Calculated properties

the Σ3 (110) twist grain boundary in bcc Nb by r²SCAN -> d<sub>min</sub>(Nb-Nb) 2.81 Å